Calculated properties

CsRbLiInH6 in P3m1, no. 156 was studied in PBEsol+D3(BJ)+SOC, where its effective mass of electrons equals 0.43 m0.
Within OFR2, LuYO4 in Cm, no. 8 is found to have an effective mass of electrons of 5.02 m0.
CsTlI2 in R3m, no. 160 was studied in DFT-LDA, where its effective mass of electrons equals 0.34 m0.
Within r²SCAN, Sn6S3TeSe2 in Cm (remark: doubtful: the gap is so narrow that the bands may be inverted) is found to have an effective mass of electrons of 0.16 m0.
Within HSE, CdZnGeS4 in I-4, no. 82 is found to have an effective mass of electrons of 0.23 m0.
ZrSn3S4Se4 in P3m1, no. 156 was studied in rev-vdW-DF2, where its effective mass of electrons equals 0.56 m0.
Cd6ZnS7 in R3m, no. 160 was studied in GGA-PBEsol, where its effective mass of electrons equals 0.12 m0.
CdB2TiO6 in R-3, no. 148 was studied in LDA+U, where its effective mass of electrons equals 1.85 m0.
Within GGA-PBEsol, Sr4CaO5 in I4/m, no. 87 (remark: doubtful) is found to have an effective mass of electrons of 0.52 m0.
Within AK13, BaCaTi2O6 in R3, no. 146 (remark: doubtful) is found to have an effective mass of electrons of 5.20 m0.
Within r²SCAN, Li2Zn2PSb in R3m is found to have an effective mass of electrons of 0.13 m0.
Pb6S2Te3Se in Cm, no. 8 was studied in GGA-PBEsol (remark: doubtful), where its effective mass of electrons equals 0.12 m0.